Computed values

r2SCAN on HSE06 geometries predicts that a Ga-for-Al substitution (Ga_Al) in alpha-aluminum(III) oxide (charge +1, spin 1/2, about C1 symmetry, nucleus: Al with 6 O at 1.84 to 1.96 Å, 1.93 Å from the atom with the most spin) has an aluminum-27 nuclear quadrupole coupling eQV_zz/h of 2.61 MHz and a spin-up minus spin-down electron count in the atom's Voronoi cell of -0.004 electrons.
r2SCAN on HSE06 geometries predicts that an O-for-N substitution (O_N) in aluminium nitride (charge 0, spin 1/2, about Cs symmetry, nucleus: Al with 3 N at 1.86 to 1.87 Å and 1 O at 1.87 Å, 3.2 Å from the atom with the most spin) (remark: this charge is never the stable one) has an aluminum-27 nuclear quadrupole coupling eQV_zz/h of 11.3 MHz and a spin-up minus spin-down electron count in the atom's Voronoi cell of 0.009 electrons.